Formula; Case; Method; Remark; Result
bare (100)-oriented ZrN surface; ordered monolayer of the thiol C12H26S (R-SH → RS* + ½ H2, R = dodecyl); rev-vdW-DF2; this kind of calculation missed its lab check; energetically most favorable coverage on a per-molecule basis (out of 3.18, 3.82 and 4.77) 3.82 molecules/nm²
bare Ta(110) surface; ordered monolayer of the thiol C11H24S (R-SH → RS* + ½ H2, R = undecyl); rev-vdW-DF2; this kind of calculation missed its lab check; energetically most favorable coverage on a per-molecule basis (out of 3.72, 4.35 and 5.21) 3.72 molecules/nm²
bare Rh(111) surface; ordered monolayer of the phosphonic acid C10H6F17O3P (R-PO(OH)2 → RPO3* + H2, R = 1H,1H,2H,2H-perfluorodecyl); BEEF-vdW on rev-vdW-DF2 geometries; this kind of calculation missed its lab check; energetically most favorable coverage on a per-molecule basis (out of 2.3, 2.68 and 3.22) 3.22 molecules/nm²
clean monoclinic ZrO2(-111); ordered monolayer of the thiol C11H22S (R-SH → RS* + H*, R = undec-10-enyl, H* on a surface anion); optB88-vdW on rev-vdW-DF2 geometries; "this kind of calculation missed its lab check; at one density or more, protons moved, so the layer isn't quite the equation's product"; optimal packing density in terms of energy per molecule, comparing 2.25 and 4.51 2.25 molecules/nm²
bare (110)-oriented RuAl surface; ordered monolayer of the thiol C7H8S (R-SH → RS* + ½ H2, R = benzyl); r2SCAN+rVV10 on rev-vdW-DF2 geometries; "this kind of calculation missed its lab check; r2SCAN+rVV10's magnetism here may be an artefact; at one density or more, a ring has leant over, and binds through its carbons"; optimal packing density in terms of energy per molecule, comparing 3.19 and 3.99 3.19 molecules/nm²
bare Pt(111); ordered monolayer of the phosphonic acid C12H27O3P (R-PO(OH)2 → RPO3H* + ½ H2, R = dodecyl); r2SCAN+rVV10 on rev-vdW-DF2 geometries; "this kind of calculation missed its lab check; at one density or more, includes a rearrangement of the surface"; energetically most favorable coverage on a per-molecule basis (out of 3.75, 4.28 and 5) 3.75 molecules/nm²
bare WC(0001), ending in W; ordered monolayer of the phosphonic acid C8H19O3P (R-PO(OH)2 → RPO3H* + ½ H2, R = octyl); BEEF-vdW on rev-vdW-DF2 geometries; this kind of calculation missed its lab check; energetically most favorable coverage on a per-molecule basis (out of 3.42, 3.9 and 4.55) 4.55 molecules/nm²
bare tetragonal SrTiO3(001), SrO-ended; ordered monolayer of the phosphonic acid C18H39O3P (R-PO(OH)2 → RPO3H* + H*, R = octadecyl, H* on a surface anion); optB88-vdW on rev-vdW-DF2 geometries; "this kind of calculation missed its lab check; at one density or more, protons moved, so the layer isn't quite the equation's product; at one density or more, includes a rearrangement of the surface"; energetically most favorable coverage on a per-molecule basis (out of 2.2, 3.3 and 4.95) 3.30 molecules/nm²